Calculated properties

Formula & Space group & Case & Functional & Remark & Static dielectric constant & lab value \\
\hline
MgCdZn$_2$Te$_4$ & Cm & - & PBEsol & doubtful & 10.4 & - \\
Ti$_2$Si$_3$C$_5$ & P3m1 & [0001] axis strained by +1%, remaining dimensions unchanged & PBEsol & doubtful & 18.3 & - \\
BiOF & R$\bar{3}$m & -2.4% equibiaxial strain in (0001) & PBEsol & - & 27.7 & - \\
tetragonal GeS2 & I-42d & - & LDA & - & 10.0 & - \\
PbTiO$_3$ & R3m & keeping the BaTiO$_3$ lattice & PBEsol & - & 193.5 & unstrained PbTiO3 (perovskite, P4mm): static permittivity = 200 (approximate value) \\
scheelite-type NaO4I & I41/a & +3% biaxial strain in the (001) plane & PBE & - & 11.1 & unstrained NaO4I (scheelite structure, I41/a): static permittivity = 6.3 (polycrystal, 298 K) \\
rutile TiO$_2$ & P4$_2$/mnm & +2% [100] uniaxial strain & PBEsol & doubtful & 573.7 & unstrained TiO2 (rutile, P42/mnm): static permittivity = 100 (static) \\
sphalerite ZnTe & - & +3.6% equibiaxial strain in (001) & PBE & doubtful & 13.1 & unstrained ZnTe (F-43m): static permittivity = 9.86 (298 K) \\
MgCdTe2 & R3m & +1.5% biaxial strain in the (0001) plane & PBEsol & doubtful & 9.8 & - \\
zincblende CuCl & F$\bar{4}$3m & - & PBEsol & doubtful & 8.1 & static permittivity = 8.3 (cubic, -43m, clamped) \\
anatase HfO2 & I41/amd & -1% biaxial strain in the (001) plane & PBE & - & 12.7 & unstrained HfO2 (phase not stated): static permittivity = 25 (298 K) \\
β-HGaO$_2$ & - & - & PBEsol & - & 14.2 & - \\
NaPF$_6$ & R$\bar{3}$ & keeping the NaAsF$_6$ lattice & PBEsol & - & 3.7 & - \\
alpha-CsCl & Pm$\bar{3}$m & +0.5% equibiaxial strain in (111) & PBEsol & - & 8.6 & unstrained CsCl (Pm-3m): static permittivity = 7.2 (table mostly at 300 K) \\
BAlN$_2$ & C2 & - & PBEsol & - & 20.6 & - \\
BiTeF & P63mc & - & PBE+D3(BJ) & - & 31.5 & - \\
HfSn$_3$O$_8$ & C222 & - & PBEsol & - & 10.2 & - \\
cubic SrF2 & Fm-3m & - & PBE & - & 7.6 & static permittivity = 6.5 (300 K, at 500 Hz-100 GHz) \\
fluorite CdF$_2$ & Fm$\bar{3}$m & -3.6% equibiaxial strain in (001) & PBEsol & - & 7.8 & unstrained CdF2 (Fm-3m): static permittivity = 8.33 (300 K, at 0.1-10 MHz) \\
zincblende CdS & - & - & PBEsol & doubtful & 9.9 & CdS (P63mc): static permittivity = 8.9 (300 K) \\
YAlO$_3$ & R32 & - & PBEsol & - & 18.0 & YAlO3 (orthorhombic, Pnma): static permittivity = 16 (at 1 MHz) \\
vacancy-ordered double perovskite Cs$_2$SnCl$_6$ & - & keeping the Tl$_2$SnCl$_6$ lattice & PBE & - & 5.5 & - \\
AlN & P6$_3$/mmc & starting model isostructural with NiAs & PBE & - & 19.4 & AlN (2H, P63mc): static permittivity = 8.5 \\
In2Ge2O7 & Fd-3m & at 3 GPa & PBEsol & - & 18.6 & - \\